According to DFT-PBEsol, CdO [F-43m] has a lattice constant a of 5.048 Å, a density of 6.631 g/cm³, a mean distance to the nearest neighbour of 2.186 Å and a mean distance from O to its 4 nearest neighbours of 2.186 Å. Experiment gives CdO (Fm-3m) a density of 8.15 g/cm³ (293 K, crystalline).